Calculated properties

1. amorphous In-Ga-Zn oxide (In:Ga:Zn = 1:2:1), O atom (bonded to 1 In and 2 Ga; 1.43 Å from the defect) at an O vacancy holding two H (charge +2; as one H on metal and a hydroxyl; the missing O was bonded to 1 Ga and 3 Zn; nearest metals Zn at 1.8 Å, Zn at 1.9 Å, Zn at 2.1 Å, Ga at 2.4 Å and In at 3.4 Å): DFT (r2SCAN) (remark: such values missed their lab check; a learned potential made the glass) NQCC C_Q for ¹⁷O 4.48 MHz, quadrupolar asymmetry 0.38
2. am-InGaZnO₄, O atom (bonded to 1 In, 1 Ga and 1 Zn at 1.86 to 2.10 Å), defect-free, quenched sample 1: LAK on r²SCAN geometries (remark: such values missed their lab check; a learned potential made the glass) NQCC C_Q for ¹⁷O 3.98 MHz
3. amorphous indium gallium zinc oxide with an atomic ratio of In:Ga:Zn = 2:1:3, O atom (bonded to 1 In and 3 Zn at 1.90 to 2.20 Å), defect-free, quenched sample 2: r²SCAN with semicore states (remark: such values missed their lab check; a learned potential made the glass) NQCC C_Q for ¹⁷O -2.63 MHz
4. amorphous indium gallium zinc oxide with an atomic ratio of In:Ga:Zn = 3:1:2, O atom (bonded to 3 In and 1 Zn; 2.47 Å from the defect) at interstitial H (charge -1; as a hydroxyl; nearest metals Zn at 2.2 Å, In at 2.5 Å, In at 2.7 Å, Ga at 3.3 Å and Ga at 3.3 Å): HSE06 on r²SCAN geometries (remark: such values missed their lab check; a learned potential made the glass; the structure isn't a minimum in HSE06; it may ionize in a larger cell; metals trap two of the electrons, and in HSE06 such forms are almost never as stable as charge +1; includes a lasting rearrangement of the glass) NQCC C_Q for ¹⁷O 2.06 MHz
5. amorphous In-Ga-Zn oxide (In:Ga:Zn = 1:1:2), O atom (bonded to 3 Ga at 1.89 to 1.91 Å), defect-free, quenched sample 2: HSE06 on r²SCAN geometries (remark: such values missed their lab check; a learned potential made the glass) NQCC C_Q for ¹⁷O 5.78 MHz
6. amorphous indium gallium zinc oxide with an atomic ratio of In:Ga:Zn = 2:1:1, O atom (bonded to 2 In and 2 Zn; 2.87 Å from the defect) at an O vacancy holding two H (charge 0; as two H on metals; the missing O was bonded to 2 In and 2 Zn; nearest metals Zn at 2.0 Å, In at 2.1 Å, In at 2.2 Å, Zn at 2.5 Å and Zn at 3.4 Å): LAK on r²SCAN geometries (remark: such values missed their lab check; a learned potential made the glass) NQCC C_Q for ¹⁷O -1.66 MHz
7. indium gallium oxide (amorphous, 1 In per 1 Ga), O atom (bonded to 1 In and 2 Ga; 3.08 Å from the defect) at an O vacancy (charge 0; the missing O was bonded to 2 In and 1 Ga; nearest metals In at 1.6 Å, In at 1.8 Å, Ga at 2.2 Å, Ga at 3.6 Å and Ga at 3.7 Å): HSE06 on r²SCAN geometries (remark: such values missed their lab check; a learned potential made the glass) NQCC C_Q for ¹⁷O 6.56 MHz
8. amorphous indium gallium zinc oxide with an atomic ratio of In:Ga:Zn = 3:1:1, O atom (bonded to 2 In and 1 Zn at 1.88 to 2.09 Å), defect-free, quenched sample 2: DFT (r2SCAN) (remark: such values missed their lab check; a learned potential made the glass) NQCC C_Q for ¹⁷O 5.50 MHz, quadrupolar asymmetry 0.55